- Rb₂TbErTe₄ (P2/m): r2SCAN+rVV10 energy offset between the first and second valence bands 0.00 eV
- SrAl₂Se₄ (Cccm): r2SCAN+rVV10 energy offset between the first and second valence bands 0.00 eV